{"formula": "InZnBiS₄", "sg": "Imma", "xc": "r²SCAN with spin–orbit coupling", "valence-band spin-splitting energy [meV]": 0.00, "valence-band spin-splitting constant [eV Å]": 0.00, "spin-splitting energy ΔE (CB) [meV]": 0.00, "spin-splitting coefficient α for conduction electrons [eV Å]": 0.00}
{"formula": "Na2BaCeSe4", "sg": "P2/m", "xc": "r²SCAN with spin–orbit coupling", "valence-band spin-splitting energy [meV]": 0.00, "valence-band spin-splitting constant [eV Å]": 0.00, "spin-splitting energy ΔE (CB) [meV]": 0.00, "spin-splitting coefficient α for conduction electrons [eV Å]": 0.00}
{"formula": "Rb₂Cs₂P₂O₇", "sg": "C2/m", "xc": "r²SCAN with spin–orbit coupling", "valence-band spin-splitting energy [meV]": 0.00, "valence-band spin-splitting constant [eV Å]": 0.00, "spin-splitting energy ΔE (CB) [meV]": 0.00, "spin-splitting coefficient α for conduction electrons [eV Å]": 0.00}
{"formula": "Ag₂SrP₄O₁₂", "sg": "P4/nbm", "xc": "r²SCAN with spin–orbit coupling", "valence-band spin-splitting energy [meV]": 0.00, "valence-band spin-splitting constant [eV Å]": 0.00, "spin-splitting energy ΔE (CB) [meV]": 0.00, "spin-splitting coefficient α for conduction electrons [eV Å]": 0.00}